According to r2SCAN with spin–orbit coupling, BaPt (#194) (remark: The undoped crystal's own electrons and holes change the coefficient by 10 μV/K or more up to 10²¹ per cm³ at 300 K, up to 10²¹ at 600 K and up to 10²¹ at 900 K, and the second set's often at heavier doping and lower temperature too. Those values, of which some even have their sign reversed, hang on the overlap, and on giving electrons and holes the same relaxation time. HSE06 gives these bands no gap) has a undoped carriers of each sign (300 K) of 5.4e+20 per cm³, a undoped carriers of each sign (600 K) of 6.1e+20 per cm³ and a undoped carriers of each sign (900 K) of 7.4e+20 per cm³.
According to HSE06 with spin–orbit coupling, GeSe2 (Ibam) has a undoped carriers of each sign (900 K) of 1.7e+15 per cm³.
At the r2SCAN with spin–orbit coupling level, antiperovskite Ca3SnO (#221) (remark: The undoped crystal's own electrons and holes change the coefficient by 10 μV/K or more up to 10¹⁸ per cm³ at 300 K, up to 10¹⁹ at 600 K and up to 10¹⁹ at 900 K, and the second set's often at heavier doping and lower temperature too. Those values hang on the gap, and on giving electrons and holes the same relaxation time. r2SCAN usually makes a gap too narrow. HSE06 gives these bands a gap of 0.23 eV) shows a undoped carriers of each sign (300 K) of 8.3e+17 per cm³, a undoped carriers of each sign (600 K) of 4.7e+18 per cm³ and a undoped carriers of each sign (900 K) of 1.3e+19 per cm³.
At the r2SCAN with spin–orbit coupling level, SnIrS (#14) (remark: The undoped crystal's own electrons and holes change the coefficient by 10 μV/K or more up to 10¹⁹ per cm³ at 600 K and up to 10¹⁹ at 900 K, and the second set's often at heavier doping and lower temperature too. Those values hang on the gap, and on giving electrons and holes the same relaxation time. r2SCAN usually makes a gap too narrow. HSE06 gives these bands a gap of 0.70 eV) shows a undoped carriers of each sign (300 K) of 3e+16 per cm³, a undoped carriers of each sign (600 K) of 2.4e+18 per cm³ and a undoped carriers of each sign (900 K) of 1.5e+19 per cm³.
According to HSE06 with spin–orbit coupling, Ba2InAsS5 (#36) has a undoped carriers of each sign (900 K) of 1.1e+15 per cm³.
According to HSE06 with spin–orbit coupling, Cu2CdGeTe3S (#8) has a undoped carriers of each sign (600 K) of 2.8e+16 per cm³ and a undoped carriers of each sign (900 K) of 5.4e+17 per cm³.
At the HSE06 with spin–orbit coupling level, WSeS (tungsten sulfide selenide) (#164) shows a undoped carriers of each sign (900 K) of 3.4e+16 per cm³.
At the r2SCAN with spin–orbit coupling level, Cu2CdGeTeSe3 (#8) (remark: The undoped crystal's own electrons and holes change the coefficient by 10 μV/K or more up to 10¹⁸ per cm³ at 300 K, up to 10¹⁹ at 600 K and up to 10²⁰ at 900 K, and the second set's often at heavier doping and lower temperature too. Those values, of which some even have their sign reversed, hang on the gap, and on giving electrons and holes the same relaxation time. r2SCAN usually makes a gap too narrow. HSE06 gives these bands a gap of 0.72 eV) shows a undoped carriers of each sign (300 K) of 2.1e+17 per cm³, a undoped carriers of each sign (600 K) of 2.5e+18 per cm³ and a undoped carriers of each sign (900 K) of 1.1e+19 per cm³.
According to HSE06 with spin–orbit coupling, Y2CuInS4 (#63) has a undoped carriers of each sign (900 K) of 1.9e+16 per cm³.
According to HSE06 with spin–orbit coupling, Rb2PtAs2 (#63) has a undoped carriers of each sign (600 K) of 4.8e+15 per cm³ and a undoped carriers of each sign (900 K) of 3.2e+17 per cm³.
According to HSE06 with spin–orbit coupling, MgHg2Te3 (#9) has a undoped carriers of each sign (600 K) of 5.4e+15 per cm³ and a undoped carriers of each sign (900 K) of 1.3e+17 per cm³.
At the r2SCAN with spin–orbit coupling level, ZnInGaSe4 (I-4) shows a undoped carriers of each sign (900 K) of 1.2e+15 per cm³.